formula  symmetry  theory  high-frequency dielectric constant calculated with r2SCAN
Pb3TiO5  P21  r²SCAN, on the structure from r²SCANh  4.99
AgCdAlTe3  Cm  r²SCAN, on the structure from HSEsol  7.69
CuGa3As2Te2  P-4m2  r²SCAN, on the structure from HSEsol  11.88
InVO4-I  -  r²SCAN, on the structure from HSE06  3.81